DFT results

α-quartz SiO<sub>2</sub>(10-10) with 7.6 vicinal silanols per 100 Å², etch step (*O)3SiF + HF(g) + HF(g) → (*O)2SiF2 + *OH + HF(g) (HF breaking the Si-O back bond, with a second HF as the proton's relay), 1.31 nm² surface cell by RPBE//r²SCAN+rVV10 (remark: not checked against measurements; the reference surface relaxed to a lower form) → co-adsorption energy of both molecules before reaction (negative if bound) -0.62 eV, reaction energy (from the separated reactants to the separated products) 0.75 eV, reaction energy (from the separated reactants to the separated products, at the best site found) -0.09 eV, reaction energy (from the separated reactants to the adsorbed products, before desorption) 0.75 eV